crystal; symmetry; system; theory; result
Li2PbGeS4; I-4; -3% biaxial strain in the (001) plane, other dimensions held; HSE06; computed smallest direct gap 2.502 eV
AlB₂N₂P; Imm2; -3.6% isotropic strain within the (001) plane; PBEsol; "lattice constant a 2.466 Å; lattice constant b 4.066 Å; lattice constant c 14.72 Å; density 2.421 g/cm³; mean distance to the nearest neighbour 1.579 Å; shortest distance from Al to its first shell of neighbours 1.856 Å"